First-principles data

Ge2 Ni1 Ru1 [#4], (001)-oriented surface, 9.5 Å film
functional: DFT-PBEsol
density of states within about 0.2 eV of the Fermi level: 0.593 states/eV per atom

C1 Ge1 Si2 [#160]
functional: PBE+D3(BJ)
density of states within about 0.2 eV of the Fermi level: 0.181 states/eV per atom

orthorhombic tungsten diphosphide, (010)-oriented surface, 5.6 Å film
functional: DFT-r2SCAN
density of states within about 0.2 eV of the Fermi level: 0.664 states/eV per atom

rock salt manganese(II) oxide, (001)-oriented surface, 13.0 Å film
functional: vdW-DF-C09
remark: not the ground state
density of states within about 0.2 eV of the Fermi level: 0.506 states/eV per atom
spin polarisation near the Fermi level: 30.85 %
largest spin moment on one atom: 4.406 μB

Ge1 O4 Pb1, slab cut parallel to the (010) plane, about 10 Å thick ({110} on the underlying tetragonal axes), with Se for the outermost O
functional: rev-vdW-DF2
remark: doubtful: the cell isn't fully relaxed
density of states within about 0.2 eV of the Fermi level: 0.344 states/eV per atom

C1 N1 Ti1 V1 [#160]
functional: DFT (LDA)
density of states within about 0.2 eV of the Fermi level: 0.396 states/eV per atom
mean Fermi velocity: 4.514 10⁵ m/s

Al1 Ca1 Si1, slab cut parallel to the (11-20) plane, about 10 Å thick (on the ordered crystal's own axes), with Ba for the outermost Ca
functional: DFT-PBEsol
density of states within about 0.2 eV of the Fermi level: 0.443 states/eV per atom

TiSi [Cmmm], (100) surface, 9.1 Å film
functional: vdW-DF-cx
density of states within about 0.2 eV of the Fermi level: 0.802 states/eV per atom

Ca1 Ni2 Si1 [#194], (10-10)-oriented surface, 3.4 Å film
functional: DFT (LDA)
remark: doubtful: the k-mesh, or the interpolation on it, may be too coarse
density of states within about 0.2 eV of the Fermi level: 0.759 states/eV per atom

ordered TaAs0.5P0.5 [#44]
functional: RPBE
density of states within about 0.2 eV of the Fermi level: 0.133 states/eV per atom

Cu1 Zr2, slab cut parallel to the (001) plane, about 11 Å thick, with Ti for the outermost Zr
functional: DFT-PBEsol
density of states within about 0.2 eV of the Fermi level: 1.024 states/eV per atom
spin polarisation near the Fermi level: 9.03 %
largest spin moment on one atom: 0.838 μB

MnP-type chromium phosphide [#62], (001)-oriented surface, 8.9 Å film
functional: DFT-PBE
remark: doubtful
density of states within about 0.2 eV of the Fermi level: 0.749 states/eV per atom
spin polarisation near the Fermi level: -6.07 %
largest spin moment on one atom: 1.616 μB

Al2 Cu3, slab cut parallel to the (001) plane, about 8 Å thick ({210} on the underlying cubic axes), with Zn for the outermost Al
functional: DFT-PBE
density of states within about 0.2 eV of the Fermi level: 0.364 states/eV per atom

SnCSi6 [R3m], (11-20) surface, 11.2 Å film
functional: DFT-PBEsol
density of states within about 0.2 eV of the Fermi level: 0.259 states/eV per atom

Ag1 Au3 Pd2 [#12]
functional: r2SCAN+rVV10
density of states within about 0.2 eV of the Fermi level: 0.317 states/eV per atom

WReS4 [Cm], sheet, 1 layer
functional: PBE+D3(BJ)
density of states within about 0.2 eV of the Fermi level: 0.486 states/eV per atom